Computed values

At the r2SCAN level, Hf$_{6}$O$_{11}$(CO$_{3}$) (space group P$\bar{1}$, No. 2) shows an enthalpy of formation of -3.41 eV atom⁻¹.